First-principles data

Calculations on CCHCHCHCHC adsorbed on Ru(10-11) with rev-vdW-DF2 yield a minimum adsorbate–surface C–Ru distance of 2.08 angstrom, a minimum adsorbate–surface H–Ru distance of 1.96 angstrom, a longest carbon-carbon bond length in the adsorbate of 1.47 angstrom and an intramolecular C–H bond length of the adsorbed species of 1.15 angstrom.